Simulation summary

Task: estimate the hybrid DFT (HSE06) result for neutral Ar_i in orthorhombic Zn5Rh5Sr2 [No. 47] (24-atom simulation cell).
Answer: DOS within ~0.4 eV of EF 0.343 states/eV per atom

Task: estimate the hybrid DFT (HSE06) result for the orthorhombic AgPtLa2Mg4 (110) surface [No. 38] (3.9 Å slab).
Answer: theoretical band gap 0.00 eV